crystal  system  theory  average Cu-N bond distance [Å]  shortest intermolecular d(N···H) [Å]  shortest intermolecular d(C···H) [Å]  closest approach of hydrogen atoms in different molecules [Å]  closest approach of copper atoms in different molecules [Å]
solid Cu3(C9H15N2)3 (C9H15N2 has SMILES CC(C)c1cc(C(C)C)[n-]n1)  molecular crystal, space group P21/c, 4 formula units per primitive cell  rev-vdW-DF2  1.853  2.54  2.68  2.13  2.76